DFT results

| Crystal | Space group | System | Theory | Remark | Result |
|---|---|---|---|---|---|
| alpha-quartz SiO2 | P3221 | Cu migration by the interstitial mechanism, path: the lowest for long-range travel along one line, charge +1 | r²SCAN | not checked against measurements | ΔP_min, lowest principal value of the transition-state elastic dipole tensor less the orientational average of the ground-state one (P > 0 for expansion) -1.4 eV; ΔP2 (ΔP1 ≤ ΔP2 ≤ ΔP3), principal values of the saddle-point elastic dipole minus the orientation-averaged ground-state dipole, positive = expansive 0.2 eV; largest eigenvalue of ΔPij = Pij(saddle) − ⟨Pij(ground state)⟩ averaged over orientations (positive for lattice expansion) 1.9 eV |
| amorphous In-Ga-Zn oxide (In:Ga:Zn = 1:1:2) | - | In atom (bonded to 6 O at 2.13 to 2.23 Å), defect-free, quenched sample 4 | HSE06 on r2SCAN geometries | such values missed their lab check, which had only other elements; a learned potential made the glass | C_Q (e²qQ/h) of ¹¹⁵In -78 MHz |
| amorphous InGaZnO4 (cooled at 270 K/ps) | - | In atom (bonded to 6 O; 3.73 Å from the defect) at an O vacancy holding one H (charge +1; as H on metal; the missing O was bonded to 2 In and 2 Ga; nearest metals Ga at 1.9 Å, In at 2.2 Å, Ga at 2.6 Å, In at 2.8 Å and In at 3.5 Å) | LAK on r2SCAN geometries | such values missed their lab check, which had only other elements; a learned potential made the glass; the sign means little, as η is near 1 | C_Q (e²qQ/h) of ¹¹⁵In -243 MHz |
| reaction Rh(C2H4)2(acac)* + O* → Rh(C2H4)2* + CH3C(O)2CHC(CH3)O* on Rh(111) | - | acac: acetylacetonate | harmonic transition-state theory on rev-vdW-DF2 | this method missed its lab check on barriers; only an estimate, as no saddle converged | log₁₀(k1/s⁻¹), forward step, per site with θ = 1 for each adsorbed reactant, T = 200 °C -2.5; log₁₀(k1/s⁻¹), forward step, per site with θ = 1 for each adsorbed reactant, T = 300 °C 0.5; log₁₀(k1/s⁻¹), forward step, per site with θ = 1 for each adsorbed reactant, T = 400 °C 2.5; log10 of the reverse rate constant in s⁻¹ at 300 °C, per site at unit coverages 6.2 |